Relaxed structures from a DFT study of Ga on Zr's site next to Nb on Zr's site in ZrO2 (P21/c)

They can include metastable forms, forms that only their symmetry keeps from distorting, and reference structures, such as a clean host or a free molecule. Many lattices were held, and may come from another functional. Learned potentials proposed many of the starting structures, and made any amorphous part.

A supercell with the defect (1 Ga, 1 Nb, 96 O and 46 Zr atoms, charge +1, net moment 1 μB), relaxed in HSE06:
144
Lattice="-4.2917 -10.4497 -5.2508 4.2917 -10.4497 5.2508 -11.1685 5.2249 5.2802" pbc="T T T"
Nb -3.371 -10.254 -3.77
O -4.872 -9.174 -2.848
O -4.504 -6.595 -2.493
O -4.489 -11.772 -2.432
O -2.651 -9.588 -1.892
O -7.745 -9.538 -1.853
O -2.577 -4.238 -1.857
O -2.607 -14.783 -1.823
Zr -6.063 -10.678 -1.502
Zr -6.07 -5.473 -1.516
Zr -3.803 -13.292 -1.065
Zr -8.965 -8.064 -1.086
Zr -3.793 -8.062 -1.109
O -2.085 -17.41 -0.794
O -7.26 -12.152 -0.776
O -2.099 -12.163 -0.78
O -7.263 -6.942 -0.77
O -2.112 -6.917 -0.786
O -12.41 -6.917 -0.747
O -0.18 -19.798 -0.186
O -5.365 -9.175 -0.157
O -5.374 -14.414 -0.102
O -0.22 -14.426 -0.117
O -10.538 -9.162 -0.099
O -0.242 -9.17 -0.138
O -10.541 -3.953 -0.097
O -5.372 -3.954 -0.126
O -0.242 -3.902 -0.122
O -10.073 -6.495 0.144
O -4.926 -6.492 0.14
O -4.937 -11.724 0.165
O -3.015 -3.488 0.749
O -3.035 -13.971 0.808
O -8.185 -8.76 0.792
O -3.03 -8.751 0.769
O -13.415 -3.613 0.846
O -8.198 -3.514 0.808
Zr -1.347 -18.088 1.083
Zr -6.497 -12.849 1.127
Zr -1.334 -12.841 1.107
Zr -11.645 -7.623 1.115
Zr -6.489 -7.611 1.12
Zr -1.334 -7.608 1.106
Zr -11.639 -2.383 1.137
Zr -6.501 -2.378 1.124
Zr -1.267 -2.394 1.188
Zr -4.245 -15.465 1.539
Zr 0.909 -15.459 1.519
Zr -9.393 -10.231 1.548
Zr -4.242 -10.227 1.534
Zr 0.906 -10.226 1.518
Zr -9.4 -5.003 1.542
Zr -4.223 -4.984 1.531
Zr 0.928 -4.999 1.531
Zr -4.246 0.221 1.529
O -2.532 -16.601 1.842
O -2.535 -11.354 1.846
O -2.535 -6.126 1.848
O -2.522 -0.914 1.803
O -7.703 -11.376 1.878
O -12.9 -6.079 1.852
O -7.701 -6.137 1.859
O -7.698 -0.891 1.857
O -0.653 -14.35 2.517
O -5.806 -14.337 2.52
O -10.957 -9.111 2.528
O -5.807 -9.111 2.503
O -0.648 -9.112 2.504
O -10.977 -3.877 2.522
O -5.802 -3.877 2.505
O -0.637 -3.874 2.53
O -5.804 1.344 2.519
O -5.36 -17.016 2.764
O -10.509 -11.802 2.771
O -5.363 -11.794 2.786
O -0.206 -11.81 2.756
O -10.558 -6.565 2.764
O -5.363 -6.56 2.779
O -0.203 -6.568 2.756
O -10.527 -1.328 2.774
O -5.361 -1.332 2.757
O -3.475 -14.784 3.428
O -8.617 -14.748 3.418
O -8.629 -9.553 3.436
O 1.691 -9.55 3.404
O -3.47 -9.537 3.414
O -8.64 -4.323 3.429
O -3.455 -4.299 3.402
O -8.639 0.938 3.433
Zr -6.918 -15.893 3.744
Zr -1.773 -10.668 3.732
Zr -1.768 -5.459 3.746
Zr -6.938 -0.2 3.739
Zr -12.067 -10.68 3.754
Zr -6.937 -10.691 3.762
Zr -12.082 -5.44 3.759
Zr -6.93 -5.45 3.75
Zr -12.068 -0.2 3.763
Zr 0.416 -13.311 4.148
Zr 0.493 -8.08 4.145
Zr -9.858 -13.319 4.155
Zr -4.672 -13.289 4.168
Zr -9.828 -8.063 4.175
Zr -4.686 -8.065 4.168
Zr -9.832 -2.83 4.168
Zr -4.68 -2.834 4.158
Zr -9.844 2.452 4.188
O -8.15 -12.186 4.53
O -2.963 -12.16 4.482
O 2.299 -12.013 4.452
O -8.131 -6.934 4.488
O -2.981 -6.922 4.485
O -8.134 -1.697 4.472
O -6.239 -9.191 5.144
O -1.086 -9.191 5.137
O -6.242 -3.956 5.133
O -10.937 -11.764 5.409
O -5.806 -11.731 5.415
O -0.609 -11.732 5.374
O -10.943 -6.496 5.402
O -5.803 -6.506 5.438
O -0.634 -6.503 5.387
O -5.795 -1.258 5.383
O -10.95 -1.242 5.402
O -10.774 3.894 5.668
O -3.899 -8.746 6.043
O 1.248 -8.747 6.034
O -3.909 -3.528 6.04
O -9.063 -8.75 6.056
O -9.075 -3.501 6.05
O -9.04 1.698 6.069
Zr -7.381 -7.591 6.409
Zr -2.201 -7.615 6.365
Zr -7.359 -2.376 6.353
Zr -5.111 -10.203 6.799
Zr -5.111 -5.008 6.805
O -8.576 -11.374 7.141
O -8.563 -6.105 7.109
O -3.42 -6.147 7.124
O -8.551 -0.898 7.114
O -6.697 -3.855 7.75
O -6.67 -9.073 7.78
O -6.3 -6.479 8.142
Ga -7.788 -5.214 8.753
